Calculated properties

bare W(110), one impact of a neutral 25 eV Ar atom, incident along the normal, on a line that passes 0.87 Å from W at the top and 0.84 Å from W 2.1 Å below the top, slab at 0 K, depths below the host's highest atom, negative above it
functional: r2SCAN molecular dynamics
remark: one trajectory, not a mean
Ek(projectile) at t = 1.2 fs: 25.02 eV
Ek(projectile) at t = 7.1 fs: 24.98 eV
Ek(projectile) at t = 13 fs: 24.76 eV
Ek(projectile) at t = 19 fs: 23.68 eV
Ek(projectile) at t = 25.3 fs: 16.95 eV
Ek(projectile) at t = 30 fs: 6.94 eV

(100)-oriented Si slab with a 2×1 reconstruction and every dimer atom singly terminated by Cl, one impact of a neutral 50 eV Ar atom, incident along the normal, on a line that passes 0.51 Å from Cl 1.9 Å above the top and 0.27 Å from Si at the top, slab at 0 K, depths below the host's highest atom, negative above it
functional: r2SCAN molecular dynamics
remark: one trajectory, not a mean
Ek(projectile) at t = 37.6 fs: 8.33 eV
Ek(projectile) at t = 62.5 fs: 4.35 eV
Ek(projectile) at t = 142.2 fs: 1.39 eV
Ek(projectile) at t = 208.2 fs: 1.96 eV
Ek(projectile) at t = 250.2 fs: 2.03 eV

Pt(111) without adsorbates, one impact of a neutral 6.8 eV Xe atom, target at 0 K, bombarded at 30° to the normal, line of incidence 1.18 and 1.58 Å from two Pt atoms in the top surface plane, depth zero at the highest host atom, negative on the vacuum side
functional: r2SCAN molecular dynamics
remark: one trajectory, not a mean
Ek(projectile) at t = 123.2 fs: 2.22 eV
Ek(projectile) at t = 159.2 fs: 2.51 eV
Ek(projectile) at t = 195.2 fs: 2.74 eV
Ek(projectile) at t = 225.2 fs: 2.75 eV
Ek(projectile) at t = 291.2 fs: 2.68 eV
Ek(projectile) at t = 327.2 fs: 2.64 eV

(0001) facet of a graphite crystal, one impact of a neutral 48 eV Ar atom, normal incidence, impact parameters 0.08 and 1.36 Å to two top-layer C atoms, slab at 0 K, depth measured from the topmost host atom, positive inward
functional: r2SCAN molecular dynamics
remark: one trajectory, not a mean
Ek(projectile) at t = 0.9 fs: 48.03 eV
Ek(projectile) at t = 5.1 fs: 47.78 eV
Ek(projectile) at t = 9.4 fs: 45.63 eV
Ek(projectile) at t = 14 fs: 36.00 eV
Ek(projectile) at t = 18.3 fs: 18.36 eV
Ek(projectile) at t = 20.5 fs: 9.85 eV

fluorinated monoclinic HfO2(-111), with 18.3 F per nm², one impact of a neutral 15 eV Ar atom, incident along the normal, aimed at a point 0.1 Å from the highest atom, which is F, on a line that passes 0.08 Å from F 1.8 Å above the top and 0.69 Å from Hf at the top, slab at 0 K, at the moment of the greatest force on the projectile
functional: r2SCAN molecular dynamics
remark: the total energy wasn't well conserved; one trajectory, not a mean
projectile KE: 3.86 eV